Rb2ScInCl6 [R-3, #148], neutral missing Cl atom, 30 atoms/cell
functional: r2SCAN+D3(BJ)-ATM
net spin moment of the cell: 1 μB
largest spin moment on one atom: 0.245 μB

La4Ti3O12 [R-3, #148], substitutional P on the O site (4-fold site), 1 of 24 replaced
functional: r²SCAN
net spin moment of the cell: 1 μB
largest spin moment on one atom: 0.529 μB

2H-BaNiO3 [P63/mmc], Mo substituting for Ni, 1 in 6
functional: GGA-PBEsol
net spin moment of the cell: 2 μB
largest spin moment on one atom: 0.623 μB

hexagonal dilithium peroxide, substitutional Bi on the Li site (site 2 of 2), 1 of 16 replaced
functional: LDA
remark: doubtful: the moment doesn't fit the electron count, so bands are partly filled on this k-mesh
net spin moment of the cell: 0.875 μB
largest spin moment on one atom: 0.337 μB

cubic zinc monoselenide, substitutional C on the Se site, 1 of 16 replaced
functional: HSE
remark: doubtful
net spin moment of the cell: 0.250 μB
largest spin moment on one atom: 0.069 μB

Co3NiAs3S5 [R3, #146], neutral missing As atom, 24 atoms/cell
functional: HSEsol
net spin moment of the cell: 3 μB
largest spin moment on one atom: 1.469 μB

In2Ga2Al3N7 [R3m], Si substituting for Al (site 2 of 3), 16.7% Si
functional: TM
remark: doubtful
net spin moment of the cell: 0.388 μB
largest spin moment on one atom: 0.072 μB

Rb2CdSn [Cmcm, #63], neutral Rb interstitial, 32 atoms/cell
functional: r²SCAN
remark: doubtful: the moment doesn't fit the electron count, so bands are partly filled on this k-mesh
net spin moment of the cell: 0.748 μB
largest spin moment on one atom: 0.019 μB

stillwellite-type strontium borophosphate, neutral interstitial H atom, 24 atoms/cell
functional: GGA-PBEsol
net spin moment of the cell: 1 μB

Sr2TiO3F2 [P4/nmm, #129], substitutional vanadium on the Ti site, with 12.5% vanadium
functional: GGA-PBEsol
net spin moment of the cell: 1 μB
largest spin moment on one atom: 0.644 μB

SnGeSi6 [Pmm2, #25], neutral missing Si atom (site 3 of 6), 32 atoms/cell
functional: GGA-PBEsol
remark: doubtful
net spin moment of the cell: 0.132 μB
largest spin moment on one atom: 0.020 μB

SrSnS3 [R-3, #148], substitutional vanadium on the Sn site, 1 of 6 replaced
functional: LDA
net spin moment of the cell: 0.966 μB
largest spin moment on one atom: 0.856 μB

Cs3MnO3 [P1, #1], substitutional Ba on the Cs site (5-fold site), 1 of 12 replaced
functional: r²SCAN
net spin moment of the cell: 1 μB
largest spin moment on one atom: 3.224 μB

Nb2VO6 [P4_2/mnm, #136], substitutional In on the vanadium site, 1 of 4 replaced
functional: HSE03
remark: not the ground state
net spin moment of the cell: 9.987 μB
largest spin moment on one atom: 2.186 μB

wolframite-type nickel(II) molybdate [P2/c, #13], substitutional Au on the Mo site, 1 of 4 replaced
functional: r²SCAN
remark: not the ground state
net spin moment of the cell: 7 μB
largest spin moment on one atom: 1.613 μB

SrAlNbO5 [C2/c, #15], substitutional Ti on the Nb site, 1 of 4 replaced
functional: TM
net spin moment of the cell: 1 μB
largest spin moment on one atom: 0.157 μB

LaFe4Cu3O12 [Im-3], neutral Cu vacancy, 40-atom cell
functional: HSE
remark: doubtful
net spin moment of the cell: 27 μB
largest spin moment on one atom: 3.698 μB

K2Pb2AsSb [P3m1, #156], neutral missing Sb atom, 24 atoms/cell
functional: r²SCAN
remark: doubtful: the moment doesn't fit the electron count, so bands are partly filled on this k-mesh
net spin moment of the cell: 0.844 μB
largest spin moment on one atom: 0.101 μB

Sc2CrSbO8 [Cmmm, #65], substitutional Ca on the Sc site, 1 of 8 replaced
functional: r²SCAN
remark: doubtful: the moment doesn't fit the electron count, so bands are partly filled on this k-mesh
net spin moment of the cell: 3.904 μB
largest spin moment on one atom: 1.049 μB

Ba2NCl [R-3m, #166], substitutional O on the Cl site, with 25% oxygen
functional: GGA-PBEsol
net spin moment of the cell: 1 μB
largest spin moment on one atom: 0.340 μB

NiWO4 [C2/m], Sb substituting for Ni (site 2 of 2), 1 in 4
functional: TASK
net spin moment of the cell: 5.001 μB
largest spin moment on one atom: 1.588 μB

strontium scandate (SrSc2O4) [Cmcm, #63], substitutional Pb on the Sc site, 1 of 12 replaced
functional: r2SCAN+rVV10
net spin moment of the cell: 1 μB
largest spin moment on one atom: 0.187 μB

InAl3P3As [R3m, #160], neutral missing In atom, 32 atoms/cell
functional: PBEsol+D3(BJ)
remark: doubtful: the moment doesn't fit the electron count, so bands are partly filled on this k-mesh
net spin moment of the cell: 0.778 μB
largest spin moment on one atom: 0.212 μB

KYRuH6 [F-43m, #216], neutral Y-on-Ru antisite defect, 72 atoms/cell
functional: r2SCAN+D3(BJ)-ATM
net spin moment of the cell: 1 μB
largest spin moment on one atom: 0.147 μB

Cu2PtC6N8H6 [P-3m1, #164], neutral C-on-Cu antisite defect, 69 atoms/cell
functional: LDA
net spin moment of the cell: 0.999 μB
largest spin moment on one atom: 0.469 μB

CuSiO3 [Pmma], B substituting for Cu, 1 in 8
functional: r2SCAN+rVV10
remark: not the ground state
net spin moment of the cell: 6 μB
largest spin moment on one atom: 0.709 μB

Zr6MnS2 [P31m, #157], neutral Mn-on-S antisite defect, 27 atoms/cell
functional: HSE
remark: doubtful
net spin moment of the cell: 10.09 μB

SnZrCl6 [R-3, #148], neutral missing Zr atom, 32 atoms/cell
functional: HSE
remark: doubtful
net spin moment of the cell: 2 μB

CsTiTe2 [C2/c], neutral Te-on-Ti antisite, 32-atom cell
functional: LDA
net spin moment of the cell: 4 μB
largest spin moment on one atom: 1.169 μB

stannite copper cadmium tin sulphide [I-42m, #121], substitutional Fe on the Cu site, 1 of 8 replaced
functional: LDA
net spin moment of the cell: 3.075 μB
largest spin moment on one atom: 2.732 μB

Ba4SeTe3 [Pmmm], As substituting for Te (site 2 of 2), 1 in 12
functional: TM
net spin moment of the cell: 1 μB
largest spin moment on one atom: 0.311 μB

cesium strontium trifluoride (CsSrF3) [Pm-3m, #221], substitutional K on the Sr site, 1 of 8 replaced
functional: GGA-PBEsol
net spin moment of the cell: 0.996 μB
largest spin moment on one atom: 0.142 μB